Calculated properties

Task: estimate the PET-MAD-S 1.6 (machine-learned potential) result for La2SbTe (space group Cmme).
Answer: lowest optical phonon at the zone centre (negative if imaginary) 32.25 cm⁻¹

Task: estimate the MACE-MPA-0 (machine-learned potential) result for MgFe2B2 (space group I4/mmm) (remark: not the ground state).
Answer: lowest optical phonon at the zone centre (negative if imaginary) 170.0 cm⁻¹

Q: What does DFT (PBEsol) give for MgZn2O3 (space group I-4m2) (under biaxial strain of +2% in the (110) plane)?
A: The lowest optical phonon at the zone centre (negative if imaginary) is 114.3 cm⁻¹.

Q: What does r2SCAN+D3(BJ) give for C32H16O6 (space group P2_1/c) (at 3 GPa)?
A: The lowest optical phonon at the zone centre (negative if imaginary) is 24.77 cm⁻¹.

Q: What does DFT (PBEsol) give for an isolated sheet of AlSe (+2% equibiaxial in-plane strain)?
A: The lowest optical phonon at the zone centre (negative if imaginary) is 58.22 cm⁻¹.

Task: estimate the EAM (force field) result for Ta3W2Mo (space group Cmmm).
Answer: lowest optical phonon at the zone centre (negative if imaginary) 82.01 cm⁻¹

Q: What does SevenNet-l3i5 (machine-learned potential) give for Zn3SnSi2O8 (space group C2/m)?
A: The lowest optical phonon at the zone centre (negative if imaginary) is -66.67 cm⁻¹.

Q: What does r2SCAN meta-GGA give for Cs2LiNF6 (space group Fm-3m) (at 9 GPa)?
A: The lowest optical phonon at the zone centre (negative if imaginary) is -340.5 cm⁻¹.

Q: What does vdW-DF-cx give for SnSi7 (space group P-4m2)?
A: The lowest optical phonon at the zone centre (negative if imaginary) is 67.13 cm⁻¹.

Task: estimate the PET-OMat-S (machine-learned potential) result for Ni3CuInBi (space group P3m1).
Answer: lowest optical phonon at the zone centre (negative if imaginary) 44.48 cm⁻¹

Task: estimate the PET-OMAD-S (machine-learned potential) result for Sn2BiPSe5 (space group Cmc2_1).
Answer: lowest optical phonon at the zone centre (negative if imaginary) -101.3 cm⁻¹

Q: What does DFT (PBEsol) give for NaO (space group P6_3/mmc)?
A: The lowest optical phonon at the zone centre (negative if imaginary) is 96.58 cm⁻¹, the mean electronic relative permittivity is 2.715 and the long-wavelength refractive index (mean over directions) is 1.648.